Simulation summary

schuetteite (Hg3SO6) (#152)
functional: rev-vdW-DF2
harmonic mean of the directional hole effective masses: 1.630 m₀

CsLiTa2O6 (#160)
functional: DFT (PBE)
harmonic mean of the directional hole effective masses: 1.718 m₀

LaYAl2O6 (#121)
functional: DFT-LDA
remark: doubtful
harmonic mean of the directional hole effective masses: 1.120 m₀

Al4TeSeS2 (#156), pressurized to 3 GPa
functional: LAK
harmonic mean of the directional hole effective masses: 0.303 m₀

LiBaGaP2 (#119)
functional: DFT (PBEsol)
harmonic mean of the directional hole effective masses: 0.254 m₀

NaTlSb2Te4 (C2/m)
functional: PBE+D3
harmonic mean of the directional hole effective masses: 0.154 m₀

PbWO4 (#141)
functional: DFT (r2SCAN)
harmonic mean of the directional hole effective masses: 0.732 m₀
Hill shear modulus: 16.47 GPa
isotropic Young's modulus in the Voigt–Reuss–Hill (VRH) scheme: 45.87 GPa
single-crystal elastic constant C11: 116.4 GPa
single-crystal elastic constant C12: 33.48 GPa

Mo2S3Se (P-3m1), +1.5% shear strain between [1-100] and [11-20]
functional: PBE+D3(BJ)
harmonic mean of the directional hole effective masses: 0.850 m₀
total energy per atom referenced to zero strain: 1.056 meV per atom
shear stress: 1.260 GPa

MgCd2ZnS4 (I-4)
functional: revPBE
harmonic mean of the directional hole effective masses: 0.444 m₀

InScAl2O6 (#121)
functional: DFT (PBEsol)
harmonic mean of the directional hole effective masses: 0.957 m₀

MgZr2O5 (#63), (001) biaxial strain, ε = -0.75%
functional: DFT (PBEsol)
remark: doubtful
harmonic mean of the directional hole effective masses: 1.425 m₀

ZnGeO2 (#36)
functional: rev-vdW-DF2
harmonic mean of the directional hole effective masses: 0.724 m₀

ZrSn3S8 (#166)
functional: DFT (r2SCAN)
harmonic mean of the directional hole effective masses: 0.914 m₀
Hill shear modulus: 27.11 GPa
isotropic Young's modulus in the Voigt–Reuss–Hill (VRH) scheme: 67.21 GPa
single-crystal elastic constant C11: 86.43 GPa
single-crystal elastic constant C12: 25.27 GPa

B1 KI
functional: PBE+D3(BJ)
harmonic mean of the directional hole effective masses: 1.011 m₀

ZrSi2O6 (#5)
functional: DFT (PBEsol)
harmonic mean of the directional hole effective masses: 3.836 m₀

OsSbSe (P21/c)
functional: DFT-LDA
remark: doubtful
harmonic mean of the directional hole effective masses: 0.775 m₀

ScInN2 (#38)
functional: DFT (PBEsol)
harmonic mean of the directional hole effective masses: 0.662 m₀

ZnLa2P2Te (#187)
functional: DFT (PBE)
harmonic mean of the directional hole effective masses: 0.494 m₀
single-crystal elastic constant C11: 63.14 GPa
single-crystal elastic constant C12: 35.27 GPa
single-crystal elastic constant C13: 34.32 GPa
single-crystal elastic constant C33: 82.70 GPa

Ga2TeSe (#187)
functional: PBEsol+D3(BJ)
remark: doubtful: the gap is so narrow that the bands may be inverted
harmonic mean of the directional hole effective masses: 0.078 m₀

Al5InSb4As2 (#8)
functional: DFT (PBEsol)
harmonic mean of the directional hole effective masses: 0.176 m₀

defect chalcopyrite CdGa2Se4, (001) biaxial strain, ε = -3%
functional: DFT-LDA
harmonic mean of the directional hole effective masses: 0.265 m₀

GaB5N3P3 (P-6m2), at 2 GPa
functional: rev-vdW-DF2
harmonic mean of the directional hole effective masses: 0.197 m₀

SnGe3TeSe3 (#6), (001) biaxial strain, ε = +2.4%
functional: rVV10
harmonic mean of the directional hole effective masses: 0.504 m₀

Ca6ZrO8 (Fm-3m)
functional: DFT (PBEsol)
remark: doubtful
harmonic mean of the directional hole effective masses: 1.380 m₀

CuTe2Br (P21/c), on the lattice of CuTe2I
functional: PBE+D3(BJ)
harmonic mean of the directional hole effective masses: 1.623 m₀

In3Al2P5 (I-4m2), +1% biaxial strain in the (001) plane
functional: DFT (PBEsol)
harmonic mean of the directional hole effective masses: 0.232 m₀
total energy per atom referenced to zero strain: 1.419 meV per atom
average in-plane stress (σxx + σyy)/2 (tensile > 0): 0.981 GPa

Sn5Ge3O8 (Cm), at 1 GPa
functional: GLLB-SC
harmonic mean of the directional hole effective masses: 1.073 m₀

YNbO4 (P-4m2), at 3 GPa
functional: DFT (PBEsol)
harmonic mean of the directional hole effective masses: 1.344 m₀

LiSrZrNbO6 (#216)
functional: LAK
remark: doubtful
harmonic mean of the directional hole effective masses: 1.533 m₀

3C-SiC, (001) biaxial strain, ε = +1.5%
functional: PBEsol+D3
harmonic mean of the directional hole effective masses: 0.517 m₀
total energy per atom referenced to zero strain: 6.189 meV per atom
average in-plane stress (σxx + σyy)/2 (tensile > 0): 6.199 GPa
observed: unstrained SiC (3C, F-43m): hole mass = 0.45 m_e

Mg2CdZn2O5 (#160), [11-20] axis strained uniaxially by +1%
functional: DFT (PBE)
harmonic mean of the directional hole effective masses: 0.945 m₀
total energy per atom referenced to zero strain: 0.370 meV per atom
uniaxial stress (tension positive): 0.974 GPa

ferroelectric LiNbO3 (R3c), +1.5% biaxial strain in the (0001) plane, other dimensions held
functional: SCAN
harmonic mean of the directional hole effective masses: 2.078 m₀